Simulation summary

monoclinic HfO2 (P21/c), N on O's site next to S on O's site by HSE06 (remark: a level of N_O–S_O may be missing) => binding energy (positive if they attract) (Fermi level at mid-gap) 0.27 eV, binding energy (positive if they attract) (Fermi level at the conduction band's bottom) 0.01 eV, binding energy (positive if they attract) (between neutral defects) 0.64 eV